Calculated properties

| Compound | Symmetry | Theory | Mean Bader charge (Sc) [e] | Mean Bader charge (Ti) [e] |
|---|---|---|---|---|
| ScTi3 | No. 194 | DFT-r2SCAN | 1.16 | -0.38 |